unsupported (101) nanosheet comprising 6 cationic layers of t-HfO₂ (P42/nmc), indexed on a 3.6 × 3.6 × 5.2 Å cell, bare, doped with 1 Al for Hf and 1 F for O per 45 Å² cell, dopants in the outermost cation layer
functional: r²SCAN on r²SCAN+rVV10 geometries
remark: the same calculation in r2SCAN+rVV10 missed its lab check; the doped film is only metastable; the doped film is only metastable with the dopants in the middle
energy change on moving Al from the slab center to the given site (negative if downhill): -1.042 eV per Al